Computed values

| compound | symmetry | case | method | result |
|---|---|---|---|---|
| Hg5S7Sn2 | No. 12 | at 2 GPa | SCAN | 589 nm reflectivity 31.66 %; n at 589 nm 2.607; Im(ñ) at 589 nm 1.499; n at 193 nm 1.174; Im(ñ) at 193 nm 1.630 |
| B2Fe3 | No. 127 | at 6 GPa | DFT (LDA) | N(E) within ~0.2 eV of EF 0.866 states/eV per atom; spin polarisation near the Fermi level -26.65 %; max. atomic spin moment ms 1.667 μ_B |